{"formula": "Cu2AlBSe4", "sg": "I-4", "xc": "PET-MAD-S 1.6 (machine-learned potential)", "remark": "without LO-TO splitting", "top optical phonon [cm-1]": 526}
{"formula": "BaPt2AsSb", "sg": "P21/m", "xc": "PET-OMAD-S (machine-learned potential)", "remark": "without LO-TO splitting", "top optical phonon [cm-1]": 193}
{"formula": "FeCo4Ni", "sg": "P3m1", "xc": "DFT (PBEsol)", "remark": "without LO-TO splitting", "top optical phonon [cm-1]": 292}
{"formula": "Au6Cu3Ga2", "sg": "P-1", "xc": "DFT (PBEsol)", "remark": "without LO-TO splitting", "top optical phonon [cm-1]": 196}
{"formula": "HfWO4", "sg": "Cmmm", "xc": "SevenNet-0 (machine-learned potential)", "remark": "doubtful: it relaxed to a cell whose proportions differ from the given one's by over 8%; without LO-TO splitting", "top optical phonon [cm-1]": 687}
{"formula": "MnRuCoSn", "sg": "F-43m", "xc": "DFT (r2SCAN)", "remark": "without LO-TO splitting", "top optical phonon [cm-1]": 223}
{"formula": "Co5Pd2", "sg": "C2/m", "xc": "DFT (PBEsol)", "remark": "without LO-TO splitting", "top optical phonon [cm-1]": 278}
{"formula": "Y2Ni3B6", "sg": "Cmmm", "xc": "SevenNet-l3i5 (machine-learned potential)", "remark": "without LO-TO splitting", "top optical phonon [cm-1]": 898}
{"formula": "MgAuAg3", "sg": "Cmcm", "xc": "MACE-MPA-0 (machine-learned potential)", "remark": "without LO-TO splitting", "top optical phonon [cm-1]": 199}
{"formula": "LaRuSn", "sg": "C2/m", "xc": "PET-OMAD-S (machine-learned potential)", "remark": "without LO-TO splitting", "top optical phonon [cm-1]": 223}
{"formula": "Ag2HfCl6", "sg": "P-31m", "xc": "rVV10", "remark": "without LO-TO splitting", "top optical phonon [cm-1]": 302}
{"formula": "ZnInPS", "sg": "R3m", "xc": "DFT (PBEsol)", "remark": "without LO-TO splitting", "top optical phonon [cm-1]": 342}